Calculated properties

amorphous InGaZnO4 of low density (5.53 g/cm³), O atom (bonded to 1 In, 2 Ga and 1 Zn; 3.99 Å from the defect) at interstitial H (charge +1; as a hydroxyl; nearest metals Zn at 2.4 Å, Zn at 2.4 Å, Zn at 2.4 Å, Ga at 2.4 Å and In at 2.7 Å) by HSE06 on r²SCAN geometries (remark: such values missed their lab check; a learned potential made the glass) → ¹⁷O quadrupole coupling constant (C_Q) -2.23 MHz